Q: What does SCAN give for ScGeSbTe4 (P2) (remark: doubtful: it includes the strain energy of another functional's geometry)?
A: The energy relative to the F222 order is 10.89 meV/atom.